Within r²SCAN+SOC, the (110) surface of TaCu2Zn3 [P4/mmm] (4.0 Å film) is found to have a workfunction of 4.4 eV.
NiAs-type CuSn [P63/mmc, hexagonal] was studied in DFT (PBEsol), where its DOS within ~0.4 eV of E_F equals 0.313 states/eV per atom.
Within DFT-LDA, NpIr2Si2 [P4/nmm] (remark: not the ground state) is found to have a magnetic moment of 0.7 μ_B/atom.
Within HSE06+D3(BJ), I substituting for S (site 5 of 10) in W4MoS10 [R3m] (1 in 30) (remark: doubtful: it includes the strain energy of another functional's geometry) is found to have a substitution energy E_sub of 2.2 eV.
Within DFT (PBEsol), a Cu-for-Fe substitution in Co2FeW [P4/mmm, tetragonal] (sublattice concentration 1/8) is found to have a DOS within ~0.4 eV of E_F of 0.927 states/eV per atom.
A (001)-oriented slab of Pt2Ta (thickness ≈ 10 Å, Ag substituted for the outermost Pt) was studied in DFT (PBEsol), where its DOS within ~0.2 eV of E_F equals 0.752 states/eV per atom.
Within DFT (PBEsol), Al2CaBa2P4 [C2/m, monoclinic] is found to have a mean atomic volume of 24 Å³/atom.
Within DFT (PBEsol), Cu2BaSi [P63/mmc, hexagonal] (remark: without LO-TO splitting) is found to have a highest optical phonon frequency at Γ of 328 cm^-1.
Sc3AsTe2 [C2/c, monoclinic] was studied in r²SCAN+SOC (remark: doubtful: it includes the strain energy of another functional's geometry), where its formation energy from the elements equals -1.4 eV/atom.
Au substituting for Cu in Bi2CuO4 [I4/mmm] (1 in 5) was studied in DFT (PBEsol), where its DOS within ~0.4 eV of E_F equals 0.231 states/eV per atom.
Within hybrid DFT (HSE06), La2SrBaF10 [I4/mmm, tetragonal] is found to have a mean atomic volume of 15 Å³/atom.
Within SevenNet-0 (machine-learned potential), IrScO4 [P21/c, monoclinic] is found to have a mean atomic volume of 12 Å³/atom.
A Co-for-Cu substitution in CuLa3 [Pnma, orthorhombic] (25% Co doping) was studied in DFT-LDA, where its DOS within ~0.4 eV of E_F equals 1.319 states/eV per atom.
A neutral Ag self-interstitial in AgY3Ca3S8 [R-3m, rhombohedral] (30-atom host supercell) was studied in DFT (PBEsol), where its computed E_LUMO − E_HOMO equals 0.000 eV.
The (110) facet of CuPdHf [P4/mmm, tetragonal] (9.5 Å thick film) was studied in OFR2, where its workfunction equals 4.3 eV.
Neutral H at an interstitial site in Sc3Y3MgSe8 [R-3m, rhombohedral] (30-atom host supercell) was studied in DFT (PBEsol), where its DOS within ~0.4 eV of E_F equals 0.307 states/eV per atom.
A neutral Ba vacancy (site 1 of 2) in Ba3NiSb2O9 [P-3m1] (30-atom cell) was studied in r²SCANh, where its computed E_LUMO − E_HOMO equals 0.000 eV, its cell spin magnetic moment equals 2 Bohr magnetons and its maximum spin magnetic moment on a single atom equals 1.583 Bohr magnetons.
The (11-20) surface of RbFeO6I [P312] (10.1 Å film) was studied in DFT (PBEsol), where its magnetic moment equals 0.3 μ_B/atom.
Within r²SCAN+SOC, a neutral Ge vacancy in Ti6Ge2Si [P31m, trigonal] (54-atom cell, chemical potentials of the pure elements) (remark: doubtful: it includes the strain energy of another functional's geometry) is found to have a defect formation enthalpy ΔH_f of 3.9 eV.
Within DFT (r2SCAN), the (100) facet of AuPd4Sc [Cmmm, orthorhombic] (8.0 Å thick film) is found to have a surface formation energy of 1.7 J/m².
A neutral In vacancy in InYSe3 [P3m1, trigonal] (35-atom host supercell) was studied in r²SCAN+D3(BJ), where its average outward displacement of the defect's nearest neighbors equals -0.191 angstrom and its maximum host-atom displacement equals 0.259 angstrom.
V2TiC2 [Immm, orthorhombic] was studied in MACE-MPA-0 (machine-learned potential), where its G_VRH equals 124.4 GPa, its Hill-averaged Young's modulus equals 308.2 GPa, its ν_VRH equals 0.239, its longitudinal wave speed c_L in a polycrystal equals 8.359 km/s, its speed of sound (shear waves, polycrystal) equals 4.895 km/s and its elastic-constant Debye temperature T_D equals 724.0 K.
Within MS-PBEl, Al5B20C2N23 [P1, triclinic] (close dopant pair) (remark: doubtful: it includes the strain energy of another functional's geometry) is found to have a pair interaction energy (negative = attractive) of -2.087 eV.
Neutral Pt on the Ni site (site 1 of 2) in Ni6PtGe [P-6m2, hexagonal] (24-atom host supercell) was studied in DFT (PBEsol) (remark: doubtful), where its cell spin magnetic moment equals 4.29 Bohr magnetons.